PET-OMat-S (machine-learned potential) gives cubic MoP (F-43m, no. 216) an E − E(WC-type) of 892.0 meV per atom.

GGA-PBEsol gives cubic NbN (Fm-3m, no. 225) (remark: doubtful: it includes the strain energy of another functional's geometry) an E − E(WC-type) of 163.6 meV per atom.

CHGNet 0.3.0 (machine-learned potential) predicts that zinc-blende VN (F-43m) (remark: not the ground state) has an E − E(WC-type) of 219.5 meV per atom.